When the (010) face of SnGeBi2Se5 (Cm) (d_slab = 8.7 Å) is calculated with SCAN+rVV10 (remark: doubtful: it includes the strain energy of another functional's geometry), the surface energy σ is 0.33 J m⁻².